Calculated properties

Crystal & Symmetry & Theory & N(E) within ~0.4 eV of E$_F$ [states/eV per atom] \\
\hline
tin molybdenum selenide (SnMoSe$_4$) & Cm & OFR2 & 0.493 \\